Computed values

Compound, Space group, Functional, B0 [GPa]
tetragonal Sr2Ag2CoO2Se2, "I4/mmm, No. 139", r2SCAN, 74